| compound | symmetry | theory | remark | alloy formation enthalpy from the Pmn21 parent compounds Ge$_{2}$SiC and Sn$_{2}$SiC [meV/atom] |
|---|---|---|---|---|
| Sn$_{7}$GeSi$_{4}$C$_{4}$ | Cm | LAK | doubtful: it includes the strain energy of another functional's geometry | -1.997 |